Computed values

GaN(10-10) with NH2 singly capping each uppermost Ga and H singly capping each uppermost N, 6.1 NH2 per nm² of which are substituted by Br, surface unit cell of 0.99 nm² by r2SCAN+rVV10 => change in the vacuum level from the unmodified surface, with potentials aligned deep in the slab 2.16 eV
surface obtained from bare a-Al2O3 by exchanging 5.4 O per nm² for 2 Br apiece, surface unit cell of 1.11 nm² by rev-vdW-DF2//r2SCAN+rVV10 (remark: a rebuilt layer, which a real surface needn't reach; one patch of a glass that a learned potential made; the slab may be too thin) => change in the vacuum level from the unmodified surface, with potentials aligned deep in the slab 1.26 eV